Calculated properties

Compound, Space group, Theory, Total magnetic moment per atom [Bohr magnetons per atom]
GaTlO₂, I-42d, HSE06, 0.00
Si₂B₁₁O₁₀S₇, P3, r2SCAN+rVV10, 0.00